Computed values

According to r²SCAN ΔSCF on HSE06 geometries, a Si atom (bonded to 4 Si at 2.35 to 2.36 Å; 8.6 Å into the Si from the interface) in a stack of SiO2 film on the Si(111) substrate in model 2 (remark: atoms' shifts narrowly missed their lab check; one small model of the interface; the frozen core made Si's shifts 12% too large in test molecules) has a Si 2p XPS peak shift towards higher binding energy from the average position inside the elemental silicon of 0.00 eV.